First-principles data

## CuBSe$_{2}$(101) [I-42d]/PbTiO$_{3}$(110) [Pm-3m] interface
r2SCAN+rVV10 results
interface dipole: 1.74 eV

## TaSe$_{3}$(001) [P2$_{1}$/m]/Y$_{3}$Al$_{5}$O$_{12}$(110) [Ia-3d] interface
r2SCAN+rVV10 results
interface dipole: 1.22 eV

## Te$_{2}$O$_{5}$(001) [P2$_{1}$]/BP(110) [F-43m] interface
r2SCAN+rVV10 results
interface dipole: -0.32 eV

## AlB$_{2}$(0001) [P6/mmm]/MgPdF$_{6}$(01-12) [R-3] interface
r2SCAN+rVV10 results
interface dipole: -3.31 eV

## NbAs(001) [I4$_{1}$md]/GaN(110) [F-43m] interface
r2SCAN+rVV10 results
interface dipole: -0.12 eV

## Sb$_{2}$TeSe$_{2}$(0001) [R3m]/SrO$_{2}$(001) [I4/mmm] interface
r2SCAN+rVV10 results
interface dipole: 0.14 eV

## InF$_{3}$(01-12) [R-3c]/Mg$_{3}$Nb$_{6}$O$_{11}$(0001) [P-3m1] interface
r2SCAN+rVV10 results
interface dipole: 0.84 eV

## ZnGeP$_{2}$(101) [I-42d]/CuAlS$_{2}$(101) [I-42d] interface, lattice match 2
r2SCAN+rVV10 results
interface dipole: -0.33 eV

## SrN$_{2}$O$_{6}$(111) [Pa-3]/Sb$_{2}$TeSe$_{2}$(0001) [R3m] interface
r2SCAN+rVV10 results
interface dipole: 0.46 eV

## Im-3m Mo(100) on P41212 SiO2(001)
r2SCAN+rVV10 results
interface dipole: -1.04 eV

## WSi2N4 on Bi2Se3
r2SCAN+rVV10 results
remark: unreliable, as it has next to no gap
interface dipole: -0.152 eV

## Mo$_{2}$N(101) [I4$_{1}$/amd]/LaLuO$_{3}$(111) [Pnma] interface
r2SCAN+rVV10 results
interface dipole: 1.75 eV